{"compound": "GeSn₄C", "space_group": "#8", "system": "under 3 GPa", "method": "HSE06 hybrid DFT", "computed energy band gap [eV]": 0.0}
{"compound": "YInS₃", "space_group": "#62", "method": "r2SCAN meta-GGA", "a-axis length [Å]": 7.061, "unit-cell parameter b [Å]": 9.670, "lattice constant c [Å]": 6.480, "density [g cm⁻³]": 4.502, "average nearest-neighbor distance [Å]": 2.601, "average distance between Y and its 6 nearest neighbours [Å]": 2.809}
{"compound": "ordered K₀.₅Li₀.₅BO₂", "space_group": "#82", "method": "SOGGA", "me* [m0]": 0.67}
{"compound": "Li₂TiN₂", "space_group": "#164", "system": "with the lattice vectors of Li₂HfN₂", "method": "GW (G0W0 from PBE)", "computed energy band gap [eV]": 1.8}
{"compound": "Ca₄H₆BrCl", "space_group": "#12", "system": "(010) biaxial strain, ε = -0.75%", "method": "HSE06 hybrid DFT", "computed direct band gap [eV]": 2.767}
{"compound": "K2SrSnTe4", "space_group": "I-42m", "system": "-0.75% uniaxial strain along [100]", "method": "HISS+SOC", "computed direct band gap [eV]": 1.878}
{"compound": "L12 CrPd₃", "system": "+4.5% shear deformation between [110] and [001]", "method": "DFT-LDA", "remark": "not the ground state", "density of states within about 0.2 eV of the Fermi energy [states/eV per atom]": 1.402, "mean Fermi velocity ⟨vF⟩ [10⁵ m/s]": 2.426, "spin polarization near the Fermi level [%]": 60.16, "largest on-site spin moment [μ_B]": 2.560}
{"compound": "Na3WO3F3", "space_group": "R3", "system": "+1.2% uniaxial strain along [0001]", "method": "GGA-PBEsol", "average volume per atom [Å^3/atom]": 13}